DFT results

r²SCAN run on As1 Bi3 K1 Rb3 Sr4 (I4mm, no. 107) (remark: doubtful) finished: harmonic mean of the directional hole effective masses = 0.945 m0
LDA (VWN) run on ZnCdSe2 (P4/mmm) finished: DOS near EF (about ±0.2 eV) = 0.348 states/eV per atom, mean Fermi speed = 4.161 10⁵ m/s
HSE06 run on ordered In0.75Al0.25P0.5Sb0.5 (P3m1, no. 156) finished: minimum optical phonon frequency ω_min at the Γ point (imaginary modes negative) = 29.29 1/cm
HSE06 run on Ca2Rh3Ni (R-3m) finished: C33 = 200.9 GPa, C44 = 49.68 GPa, Poisson's ratio (Hill) = 0.308, longitudinal wave velocity of the polycrystalline aggregate = 5.208 km s⁻¹, shear sound speed (polycrystalline) = 2.741 km s⁻¹, θD from the mean sound velocity = 355.6 K
HSE12s run on Nb1 Pt1 S8 Sn2 (P2/m, no. 10) finished: calculated E_gap = 0.00 eV
r²SCAN run on In2SnSe5 (P1) finished: harmonic mean of the directional hole effective masses = 0.547 m0
LDA run on As1 Li1 Sr1 (P4/nmm, no. 129) (remark: doubtful) finished: electron effective mass m* = 0.17 m0
r²SCAN run on Al1 Pd3 (I4/mcm, no. 140) finished: calculated E_gap = 0.00 eV
HSEsol run on FeRh4Ge3 (P4/mmm) finished: DOS near EF (about ±0.2 eV) = 0.378 states/eV per atom, spin polarisation in the vicinity of the Fermi level = -11.89 %, maximum local spin moment = 3.547 Bohr magnetons
MACE-MPA-0 (machine-learned potential) run on N5 Ru1 Ta3 V1 (P3m1, no. 156) finished: E_f = -0.69 eV per atom
PBEsol run on Br1 Cl5 K3 Lu1 (P1, no. 1) finished: static dielectric constant ε0 = 6.5
r²SCAN+rVV10 run on Ge1 S3 Sn1 (R-3, no. 148) (remark: doubtful: it relaxed to a cell whose proportions differ from the given one's by over 8%) finished: minimum optical phonon frequency ω_min at the Γ point (imaginary modes negative) = 73.45 1/cm
HSE06@PBE run on C1 N1 Na1 O1 (R3m, no. 160), at 10 GPa finished: calculated E_gap = 6.19 eV
r²SCAN+rVV10 run on Ge1 Pt1 S2 Se1 (C2/m, no. 12) finished: average bond length from Pt to its 4 closest atoms = 2.380 angstrom
PBEsol run on Be1 Li2 Sb2 Zn1 (P-4m2, no. 115) finished: B0 = 51 GPa
PBEsol run on Li1 Nb1 Os1 Si1 (F-43m, no. 216) (remark: without LO-TO splitting) finished: highest-frequency Γ mode without LO–TO splitting = 461 1/cm
rMS-RPBEl run on 1T-stannic selenide, [11-20], [1-100] shear strain component = +3% finished: calculated E_gap = 0.75 eV; vs experiment: unstrained SnSe2 (trigonal, P-3m1): band gap 0.97 eV (indirect)
r²SCAN run on Al2 Ga1 N3 (Imm2, no. 44), +0.75% [001] uniaxial strain finished: volume = 10.8 Å3/atom
PBEsol run on K3LuBi2O8 (P-3m1) finished: minimum optical phonon frequency ω_min at the Γ point (imaginary modes negative) = -79.77 1/cm, mean clamped-ion dielectric constant = 4.353, mean long-wavelength refractive index = 2.086
HISS run on Ag1 Au1 F6 (R-3, no. 148) finished: calculated minimum direct band gap = 3.487 eV
BEEF-vdW run on F6 Pb1 Rb2 Zn1 (Fm-3m, no. 225) finished: volume = 18.9 Å3/atom
PBEsol run on ordered In0.25Ga0.5Al0.25As (I-42m, no. 121) finished: minimum optical phonon frequency ω_min at the Γ point (imaginary modes negative) = 64.82 1/cm
PET-OMat-S+D3(BJ) (machine-learned potential) run on ordered AlI0.5Br0.5 (C2/m, no. 12) (remark: without LO-TO splitting) finished: highest-frequency Γ mode without LO–TO splitting = 486 1/cm
LDA run on Au2Pd2SnSb (R3m), on the lattice of Au2In2SnSb finished: DOS near EF (about ±0.2 eV) = 0.480 states/eV per atom